## In3N2As (space group #156)
DFT (PBEsol) results
density of states within about 0.2 eV of the Fermi level: 0.159 states/eV per atom

## Rb4GeS4 (space group #215), biaxially strained by -4.5% in the (001) plane
DFT (PBEsol) results
energy relative to the unstrained cell: 17.51 meV/atom
mean in-plane stress, positive in tension: -2.178 GPa

## MnCdTe2 (space group #160), spins antiparallel between neighbouring (10-11) planes
DFT (PBEsol) results
volume: 32 Å³/atom

## Hf2Au (space group #139), biaxially strained by +3% in the (001) plane
PET-OMat-S (machine-learned potential) results
energy relative to the unstrained cell: 12.88 meV/atom
mean in-plane stress, positive in tension: 3.187 GPa

## MnPdPtNi (space group #47), at a pressure of 16 GPa
DFT (PBE) results
volume: 13 Å³/atom

## CdZnSeTe (space group #156), biaxially strained by -1% in the (0001) plane
DFT (PBEsol) results
volume: 28 Å³/atom

## NaY2CuS4 (space group #63), +1.5% [001] uniaxial strain
r2SCAN meta-GGA results
calculated smallest direct gap: 1.234 eV

## Zn3Bi2 (space group #224)
optB88-vdW results
remark: doubtful
density of states within about 0.2 eV of the Fermi level: 0.324 states/eV per atom